[SevenNet-l3i5 (machine-learned potential)] AlBN2 in Pmc21, silicon incorporated on the boron sublattice, 1 in 16: energy of substitution = -0.05 eV
[PBEsol] lithium manganese phosphate in I-4, copper incorporated on the manganese sublattice, 1 in 5: energy of substitution = 2.08 eV
[PBE] LiFeP in P4/nmm, Mo substituting for Fe, 1 in 8 (remark: doubtful: it includes the strain energy of another functional's geometry): energy of substitution = 1.14 eV
[PBE] HfSiC2 in R3m, yttrium incorporated on the hafnium sublattice, under +2.25% of biaxial strain in the (0001) plane (on the ordered crystal's own axes), 1 in 7: energy of substitution = 1.91 eV
[SevenNet-l3i5 (machine-learned potential)] C15 HfNi2, palladium incorporated on the nickel sublattice, 1 in 16: energy of substitution = -0.05 eV
[PBEsol] manganese silicon nitride in Pna21, bismuth incorporated on the silicon sublattice, 1 in 8 (remark: doubtful: it includes the strain energy of another functional's geometry): energy of substitution = 6.72 eV
[WC] ordered In0.75Ga0.25As in R3m, tellurium incorporated on the arsenic sublattice (site 4 of 4), 1 in 16 (remark: doubtful: it includes the strain energy of another functional's geometry): energy of substitution = 0.32 eV
[LDA] silicon carbide in I-4m2, boron incorporated on the carbon sublattice, under +1% of biaxial strain in the (001) plane, 1 in 16 (remark: doubtful: it includes the strain energy of another functional's geometry): energy of substitution = 2.10 eV
[PET-OMat-S (machine-learned potential)] CdZn2S3 in R3, chlorine incorporated on the sulfur sublattice (site 4 of 4), 1 in 12: energy of substitution = 0.60 eV
[PBEsol] In3AlGa2P3As3 in Cm, germanium incorporated on the gallium sublattice, 1 in 8 (remark: doubtful): energy of substitution = 1.16 eV
[PET-OMAD-S (machine-learned potential)] CdB4Sn in Pmmm, lithium incorporated on the cadmium sublattice, 1 in 4: energy of substitution = -1.80 eV
[PET-OMAD-S (machine-learned potential)] PbSnSe2Te in R3m, Sb substituting for Te, 1 in 7 (remark: doubtful: it includes the strain energy of another functional's geometry): energy of substitution = 0.82 eV
[r2SCAN] pyrite-type rhodium ditelluride, iodine incorporated on the tellurium sublattice, 1 in 16: energy of substitution = 0.67 eV
[AM05] cubic strontium titanate, barium incorporated on the strontium sublattice, 1 in 8 (remark: doubtful: it includes the strain energy of another functional's geometry): energy of substitution = 0.28 eV
[MACE-MPA-0+D3(BJ) (machine-learned potential)] As3SbSe3Te3 in P1, tin incorporated on the arsenic sublattice (next to 3 Se and 3 Te), 1 in 9: energy of substitution = -0.86 eV
[PBE] ordered Ta0.5Nb0.5Co2 in F-43m, zinc incorporated on the cobalt sublattice, 1 in 16 (remark: doubtful: it includes the strain energy of another functional's geometry): energy of substitution = -0.01 eV
[PET-OMat-S (machine-learned potential)] Cs2TiPS in P2/m, germanium incorporated on the phosphorus sublattice, 1 in 5: energy of substitution = 0.98 eV
[RPBE] ordered Hf0.25Zr0.75O2 in Pmm2, vanadium incorporated on the zirconium sublattice (site 2 of 2), 1 in 6 (remark: doubtful: it includes the strain energy of another functional's geometry): energy of substitution = 3.60 eV
[RPBE] CaMg3H8 in Immm, gallium incorporated on the magnesium sublattice (site 1 of 2), 1 in 6 (remark: doubtful): energy of substitution = 2.19 eV
[PBE] Mg4ZnO5 in C2/m, Cl substituting for O (next to 5 Mg and 1 Zn), 1 in 15 (remark: doubtful: it includes the strain energy of another functional's geometry): energy of substitution = 5.55 eV
[r2SCAN] Ba3TaTi2O9 in P-3m1, fluorine incorporated on the oxygen sublattice (next to 2 Ti), 1 in 18 (remark: doubtful: it includes the strain energy of another functional's geometry): energy of substitution = -0.01 eV
[r2SCAN] NaAgSc2Te4 in P4/mmm, iodine incorporated on the tellurium sublattice (next to 2 Ag and 4 Sc), 1 in 16: energy of substitution = 0.26 eV
[MACE-MPA-0 (machine-learned potential)] CuTi2S4 in I41/amd, tin incorporated on the titanium sublattice, 1 in 8: energy of substitution = 2.70 eV
[PET-OMat-S (machine-learned potential)] delta-titanium hydride, lead incorporated on the titanium sublattice, 1 in 8: energy of substitution = 4.22 eV